Computed values

| Formula | System | Method | Density of states within about 0.4 eV of the Fermi energy [states/eV per atom] |
|---|---|---|---|
| niobium gallium carbide MAX phase | Hf_Nb, site fraction 1/16 | LDA | 0.404 |